Calculated properties

* Ta$_{4}$Nb$_{4}$Mo, thin film exposing the (110) face, approximately 14 Å thick, indexed in the unit cell of the ordered structure: HSE06 theoretical band-gap energy 0.00 eV